Crystal & Space group & Functional & Remark & Hole eff. mass (directional harmonic avg.) [m0] \\
\hline
Ge2ZrTiO8 & P2 & r2SCAN meta-GGA & doubtful & 3.039 \\
YSc2InN4 & Pmmm & vdW-DF & doubtful & 0.699 \\